monoclinic HfO2 (space group P21/c), Zr on Hf's site next to interstitial O, charge 0, on the O site with 3 Hf at 2.04 to 2.14 Å, atom: Hf with 8 O at 2.05 to 2.43 Å, 2.4 Å from the defect | r²SCAN | ground-state Bader charge of Hf: 2.65 e | shift in the QTAIM atomic charge of Hf from its value in the defect-free crystal: 0.00 e